Calculated properties

zirconium(IV) silicate (ZrSiO₄) [C2] by PBE → average nearest-neighbor distance at the 4-coordinate Zr site 1.959 Å